Simulation summary

We ran RPBE on an ordered alloy with La on 1 of 16 W sites in W (Im-3m) (neutral W15La cell of symmetry Pm-3m, in tension along [100], other stresses relaxed) and found that its σ_true (tension, ε = 11.1%) is 21.4 GPa, its σ_true (tension, ε = 12.5%) is 21.1 GPa and its σ_true (tension, ε = 15%) is 20.4 GPa.
We ran HSE06 (relaxed in HSE06) on H_O in a-InHfO (In:Hf = 5:1) (Fermi level at the conduction band minimum, against ½O2 and ½H2) (remark: a learned potential made the glass; not checked against measurements) and found that its SD of E_form over sites (charge state +1) is 0.37 eV.
When H substituting for one Co atom at a depth of 0.9 Å in Co/Si-terminated CoSi(100) (H sits at the side of the vacancy, whose formation is included) is calculated with rev-vdW-DF2, the H z-coordinate relative to the top atoms of the clean slab (positive towards vacuum) is 0.54 Å, the H off-centering distance is 2.01 Å, the distance between H and the closest Co atom is 1.59 Å, the distance between H and the closest Si atom is 1.72 Å, the AIM atomic charge q_H is -0.42 e and the greatest distance moved by a host atom is 0.21 Å.
When cation-codoped polar orthorhombic ZrO2 containing Sr (3.12% of cation sites) and Mo (3.12% of cation sites) (stress-free, one quasi-random Zr30SrMoO64 cell, lowest unconstrained path found for polarization reversal in 32 formula units) is calculated with r2SCAN+rVV10 (remark: not checked against measurements), the activation barrier for ferroelectric switching is 14.8 meV per formula unit.
We ran HISS + one-dimensional multiphonon theory with HSE06 coupling on Si on N's site next to interstitial H in beta-Si3N4 (P63/m) (on the N site with 3 Si neighbours at a mean 1.73 Å, net spin 0 μB at charge +2 and 1 μB at charge +1, in a metastable form at charge +1) (remark: one charge is never the lowest (negative U); the pair isn't bound at some charges; other routes probably dominate; depends on where the coupling is taken; such values missed their lab check badly, and real capture can be far faster) and found that its direct MPE electron capture cross section at room temperature (initial charge +2) is 3.1e-21 cm².
When the band of the Si-O stretch of OH bonded to Hf and Si (one mode per cell) at the reacting site before the step O-HfBr3* + NH3 → O-HfBr2(NH2)* + HBr (earlier: HfBr4 binds at O-H and loses Br as HBr) on α-cristobalite SiO2(101) with a single-silanol density of 4.9 nm⁻² (1.6 nm² cell) is calculated with r2SCAN+rVV10 (remark: such values missed their lab check in r2SCAN+rVV10; less sure, as it couples to atoms that were held), the ν̃_harm is 826 cm⁻¹ and the harmonic vibrational frequency upon H-to-D isotopic substitution is 808 cm⁻¹.
We ran optB88-vdW//rev-vdW-DF2 on the reaction Ti(N(CH3)2)2Cl2* + H* → Ti(N(CH3)2)Cl2* + HN(CH3)2* on Si-terminated C54-TiSi2(111) precovered with 13.9 H per nm² (1.36 nm² cell) (remark: the same calculation in rev-vdW-DF2 missed its lab check on clean surfaces' barriers; the surface itself rearranges; the layer rearranges into a higher form than its reference, and a lower one may exist; may include a further rebuilding of the surface; the barrier may be too low, as DFT didn't follow the whole path; DFT didn't follow the whole path) and found that its transition-state energy relative to the separately adsorbed reactants is 1.63 eV.
When F⁻ attack on a GeH2(OH)-SnH3 cluster representing GeSn with Ge–Sn bond rupture in aqueous medium (3 further explicit waters, etchant at 1 mol/L, direct path with no adduct) is calculated with PBE0-D3(BJ)/SMD//B3LYP-D4 (remark: this method missed its lab check; the change with temperature is unreliable), the log10(k_Eyring/s⁻¹) per bond at 80 °C with 1 mol/L etchant is -7.0.
We ran PBEsol ΔSCF on r2SCAN+rVV10 geometries on a Zn atom (in C2H5Zn; bonded to C, and to 3 S of the surface) of the adsorbed product of the step S-H* + ZnEt2 → S-ZnEt* + C2H6 on zinc-blende ZnS(110) with a monolayer of H2S (one per top-layer Zn) that is one-third dissociated to SH and H (coverage 0.82 per nm²) (remark: its lab check passed, but had no case like this; the surface is metastable, as it has a lower form; the product may have lower forms) and found that its Zn 2p3/2 BE shift from the substrate signal is -0.60 eV.
When Si on Al's site next to a vacancy of Al in wurtzite AlN (P63mc) (net spin 2 μB at charge 0 and 1 μB at charge -1) is calculated with DFT (r2SCAN) (remark: such values missed their lab check), the PL band width W(0 K) for electron capture by the 0 state is 0.44 eV and the PL FWHM (0 K, hole capture, initial charge -1) is 0.47 eV.
When dissolved Co in RhSi (Pnma) (rich limits set by the pure elements or spontaneous vacancies, ignoring other compounds) is calculated with RPBE on r2SCAN geometries (remark: not checked against measurements), the equilibrium E_a for interstitial diffusion from the ground-state site, Rh-rich is 2.37 eV and the equilibrium E_a for interstitial diffusion from the ground-state site, Si-rich is 3.95 eV.
When an In atom (bonded to 5 O; to 6 O without the defect; 2.94 Å from the defect) at interstitial H (charge -1; as H on metal; nearest metals In at 1.8 Å, Ga at 2.4 Å, Ga at 2.9 Å, In at 2.9 Å and Zn at 3.0 Å) in amorphous InGaZnO_x (In/Ga/Zn molar ratio 3/2/1) is calculated with LAK on r2SCAN geometries (remark: such values missed their lab check, which had only other elements; a learned potential made the glass; usually not the lowest form at this charge), the indium-115 quadrupolar coupling C_Q is 235 MHz.
We ran HSE06 ΔSCF on r2SCAN+rVV10 geometries on a surface O atom (bonded to H and Zr, and to Mg of the adsorbate; 0.5 Å above the adsorbate-free surface's top heavy atom) beside intact adsorbed MgCp2 on ZrO2(-111) (monoclinic, hydroxylated, bridging OH at 4.5 nm⁻²) (coverage 0.75 per nm²) (remark: its lab check passed, but had no case like this; partly dissociated, with a bond stretched by over 18%; a bond of the surface opens) and found that its O 1s binding energy (referenced to the vacuum level of the adsorbate-free surface, calibrated to one measured line) is 536.06 eV and its O 1s BE shift from the substrate signal is 1.42 eV.
When N–O bond cleavage in adsorbed NO, leaving N* and O*, on Ti5Si3(0001) with mixed Si/Ti termination is calculated with rev-vdW-DF2 (remark: the program warned about an electronic state), the r(N···O) of the scissile bond in the transition structure is 1.68 Å, the magnitude of the imaginary frequency at the transition state in the rigid-slab approximation is 519 cm⁻¹, the q_ads(TS), net Bader charge is -1.69 e and the zero-point energy correction to the forward activation energy is -0.04 eV.
We ran RPBE on r2SCAN geometries on Cu diffusion by exchange with a vacancy in Ru2Al3 (I4/mmm) (on Ru's site, paired with a vacancy of Ru) (remark: not checked against measurements; an upper bound; activation energies built on it missed their lab check) and found that its activation energy for migration within the (001) plane is 3.06 eV, its upper bound on the migration barrier for three-dimensional diffusion is 5.87 eV and its E_saddle,max (solute hops) − E_min (solute–vacancy pair) is 2.05 eV.
When Sr at the Al position in InAlP2 (P-4m2) is calculated with hybrid DFT (HSE06) (remark: not checked against measurements), the ε(0/−) − E_v is 0.35 eV and the E_c − ε(0/−) is 1.92 eV.
We ran PBEsol on HSE06 geometries on a defect pair of Sn at the Hf position and Lu at the Hf position in baddeleyite-type HfO2 (charge 0, spin 1/2, about C1 symmetry, nucleus: Sn with 6 O at 2.00 to 2.13 Å, part of the defect, 2.68 Å from the atom with the most spin) and found that its Voronoi spin population of the atom is -0.004 electrons.
We ran r2SCAN on HSE06 geometries on a defect pair of N at the O position and N at the O position in cassiterite (SnO2) (charge +2, spin 1, about C1 symmetry, nucleus: N with 1 N at 1.28 Å and 3 Sn at 2.24 to 2.41 Å, part of the defect, 1.28 Å from the atom with the most spin) and found that its ¹⁴N quadrupole coupling constant e²qQ/h is 1.29 MHz and its Voronoi spin population of the atom is 0.739 electrons.
When substitutional Pd at the Mo site 2.3 Å below the Mo/Si-terminated (110) surface of tetragonal MoSi2 is calculated with rev-vdW-DF2, the Pd z-coordinate relative to the top atoms of the clean slab (positive towards vacuum) is -2.32 Å, the Pd off-centering distance is 0.01 Å, the distance between Pd and the closest Si atom is 2.61 Å, the distance between Pd and the closest Mo atom is 3.13 Å, the AIM atomic charge q_Pd is -0.60 e and the greatest distance moved by a host atom is 0.21 Å.
We ran r2SCAN on HSE06 geometries on Ta at the Hf position in HfZrO4 (Pc) (polar orthorhombic phase, Hf and Zr in alternate (001) planes, charge 0, spin 1/2, about C1 symmetry, nucleus: O with 1 Hf at 2.12 Å, 2 Zr at 2.15 to 2.24 Å and 1 Ta at 2.23 Å, 2.23 Å from the atom with the most spin) (remark: in a test radical the isotropic part was over 25% off the all-electron value) and found that its ¹⁷O isotropic hyperfine coupling constant is -2.92 MHz and its ¹⁷O anisotropic hfi parameter (A∥ − a)/2 is -3.13 MHz.
We ran r2SCAN+rVV10 on a C atom (bonded to H and 2 C, and to Mg of the surface) of intact adsorbed hexafluoroacetylacetone (enol) on bare MgO(100) (coverage 0.71 per nm²) (remark: at best metastable, as a reacted form is lower; a bond of the surface opens) and found that its bonded C–H distance is 1.08 Å, its lower end of the C–C bond-length range is 1.38 Å, its longest C–C bond length is 1.50 Å, its distance from adsorbate C to the bonded surface Mg atom is 2.39 Å and its height above the topmost non-hydrogen atom of the adsorbate-free surface is 2.3 Å.
We ran DFT (r2SCAN) on the Mn-Mn pair (Mn on Ru's site) in Ru (P6_3/mmc) (96-site supercell, 4.25 Å apart, on lattice sites 4.27 Å apart, sharing 3 host neighbours, parallel moments) (remark: not checked against measurements; the functionals find different magnetic states; this functional magnetizes the host in some of these cells, perhaps spuriously) and found that its relative energy of the antiferromagnetically aligned configuration with respect to this one is 0.158 eV.
When the reaction AlH3(N(CH3)3)* → AlH3* + N(CH3)3* on Al-terminated Al3Ta(110) precovered with 7.2 CH3 per nm² (1.4 nm² cell) is calculated with r2SCAN+rVV10//rev-vdW-DF2 (remark: the same calculation in rev-vdW-DF2 missed its lab check on clean surfaces' barriers; the layer rearranges into a lower form than its reference; only an estimate, as no saddle converged), the TS energy vs. gas-phase reactant is -0.29 eV and the TS energy shift, covered minus clean surface, gas-referenced is 0.84 eV.
When interstitial V in amorphous W2C (relaxed from the largest voids, mean over sites) is calculated with RPBE on r2SCAN geometries (remark: not checked against measurements; a learned potential made the glass; the glass settled further at some sites), the E_sol vs. bulk V is -0.37 eV.